cubic rubidium trifluoromanganate, +3% [110] uniaxial strain, lateral dimensions fixed / DFT-LDA / highest spin moment of any atom: 4.018 μB / uniaxial stress σ (positive in tension): 3.493 GPa